Computed values

r2SCAN-D4//rev-vdW-DF2 predicts that gaseous Ce2(OtBu)8 in the saturated vapor over solid Ce2(OtBu)8 (molecular crystal, space group P21/c, 2 formula units per primitive cell) (remark: the same calculation in rev-vdW-DF2 missed its lab check on differences between like compounds; melting and decomposition are ignored; this method overstates metal-organics' vapor pressures, on average over tenfold; a very soft mode may overstate the entropy and pressure) has a mole fraction (at the temperature where the vapor pressure is 1 Torr) of 0.0021. r2SCAN+rVV10//rev-vdW-DF2 predicts that gaseous In2(dmae)2(Me)4 in the saturated vapor over solid In2(dmae)2(Me)4 (molecular crystal, space group Pna21) (remark: the same calculation in rev-vdW-DF2 missed its lab check on differences between like compounds; melting and decomposition are ignored) has a mole fraction (at the temperature where the vapor pressure is 1 Torr) of 1. r2SCAN+rVV10//rev-vdW-DF2 predicts that gaseous Ti2(thd)2(OiPr)6 in the saturated vapor over solid Ti2(thd)2(OiPr)6 (molecular crystal, space group P-1, 1 formula unit per primitive cell, hypothetical packing copied from the Hf analogue, an ordered model of a disordered crystal) (remark: the same calculation in rev-vdW-DF2 missed its lab check on differences between like compounds; melting and decomposition are ignored; a very soft mode may overstate the entropy and pressure) has a mole fraction (at the temperature where the vapor pressure is 1 Torr) of 5.6e-05. r2SCAN-D4//rev-vdW-DF2 predicts that gaseous Y2(OtBu)2(C5H5)4 in the saturated vapor over solid Y2(OtBu)2(C5H5)4 (molecular crystal, space group P21/c, 2 formula units per primitive cell, hypothetical packing copied from the Er analogue) (remark: the same calculation in rev-vdW-DF2 missed its lab check on differences between like compounds; melting and decomposition are ignored; this method overstates metal-organics' vapor pressures, on average over tenfold; a very soft mode may overstate the entropy and pressure) has a mole fraction (at the temperature where the vapor pressure is 1 Torr) of 0.34. r2SCAN-D4//rev-vdW-DF2 gives gaseous HgI2 in the saturated vapor over solid HgI2 (layered structure, space group I41/amd, 8 formula units per primitive cell) (remark: the same calculation in rev-vdW-DF2 missed its lab check on differences between like compounds; melting and decomposition are ignored) a mole fraction (at the temperature where the vapor pressure is 1 Torr) of 1. r2SCAN+rVV10//rev-vdW-DF2 predicts that gaseous Dy(C5H5)2Cl in the saturated vapor over solid Dy(C5H5)2Cl (chain structure, space group P212121, 4 formula units per primitive cell) (remark: the same calculation in rev-vdW-DF2 missed its lab check on differences between like compounds; melting and decomposition are ignored; a very soft mode may overstate the entropy and pressure) has a mole fraction (at the temperature where the vapor pressure is 1 Torr) of 0.00013.